An In-for-Zr substitution (In_{Zr}) in Zr₂Sn₂PtS₁₀ (#164) (1/6 substitution) was studied in r²SCAN (remark: doubtful), where its theoretical width of the largest electronic gap close to EF equals 0.499 eV.